Calculations on NbFeGa5 (P4/mmm) (on the lattice of ZrFeGa5) with WC yield a density of states within about 0.2 eV of the Fermi level of 0.525 states/eV per atom. Calculations on CrN (P6_3/mmc) with PBEsol yield a density of states within about 0.2 eV of the Fermi level of 0.666 states/eV per atom. With rev-vdW-DF2, we obtain for CrGeV6 (Pm-3) (pressure: 9 GPa) a density of states within about 0.2 eV of the Fermi level of 0.808 states/eV per atom. With HSE06, we obtain for RuNi4Al5 (P3m1) (at 2 GPa) a density of states within about 0.2 eV of the Fermi level of 0.396 states/eV per atom.